Calculated properties

At the GGA-PBEsol level, a neutral Si vacancy (next to 2 Ni and 2 Si) in Hf2TiNiSi8 (Pm) (24-atom cell) shows a mean outward shift of the defect site's first shell of neighbours of -0.234 Å and a largest shift of a host atom of 0.601 Å. At the r2SCAN meta-GGA level, the (11-20) surface of CuPt-ordered Ga2PAs (R3m) (4.0 Å film) shows a surface energy of 0.62 J/m2.